[r2SCAN+rVV10] (101) surface of α-cristobalite SiO2 with 4.9 Q³ silanols/nm², gain peak (mostly the O-H stretch of hydrogen-bonded OH bonded to Si; the lower in wavenumber of 2 such) in the infrared difference spectrum (after less before, reacting groups only, field normal to the surface, 20 cm-1 line width) of the step O-MoCl4* + H2O → O-MoCl3(OH)* + HCl (earlier: MoCl5 binds at O-H and loses Cl as HCl), lateral cell size 1.6 nm² (remark: such values missed their lab check in r2SCAN+rVV10; the product may have lower forms): harmonic frequency = 3582 cm⁻¹